Crystal; Symmetry; System; Functional; Remark; Conduction band minimum below the vacuum level [eV]
Cd2Hg2ZnS5; Cm; (010) surface, 4.1 Å film; DFT-PBEsol; -; 4.03
PdSeS; P3m1, no. 156; isolated sheet, 1-layer; r2SCAN+D3(BJ); doubtful; 4.67